SnBi₂PbO₆ [R3, No. 146] / DFT (PBEsol) / effective mass of electrons: 1.59 mₑ
I2Br [C2], +1% uniaxial strain along [100] / PBEsol+D3(BJ) / effective mass of electrons: 0.70 mₑ
C₅H₄N₂O₂ [P2₁/m, No. 11], uniaxial [010] strain of -1% / HSE06+D3 / effective mass of electrons: 2.74 mₑ
Pb₅SSe₃Te [I4mm, No. 107] / DFT (PBEsol) (remark: doubtful: the gap is so narrow that the bands may be inverted) / effective mass of electrons: 0.49 mₑ
WInO₄ [P-3m1, No. 164] / r2SCAN meta-GGA / effective mass of electrons: 2.12 mₑ
Pb₂SnTiO₆ [R3m, No. 160] / DFT (PBEsol) / effective mass of electrons: 0.85 mₑ
HfSn3S7Se [R3m], -0.8% biaxial strain in the (0001) plane / SCAN / effective mass of electrons: 0.42 mₑ
PbSrTi2O6 [P4/mmm], at 2 GPa / r2SCAN meta-GGA (remark: doubtful) / effective mass of electrons: 0.67 mₑ